DFT results

Q: What does r2SCAN shifted to the HSE06 gap give for YMoN3 (P21/m)?
A: The refractive index at 589 nm (at 33° from a) is 2.87, the refractive index at 589 nm (at 52° from c) is 3.14 and the refractive index at 589 nm (along b) is 3.31.

Task: estimate the r2SCAN shifted to the HSE06 gap result for monoclinic EuGe(PO₄)₂ (No. 12).
Answer: refractive index at 589 nm (along b) 1.69, refractive index at 589 nm (at 18° from a) 1.69 and refractive index at 589 nm (at 13° from c) 1.76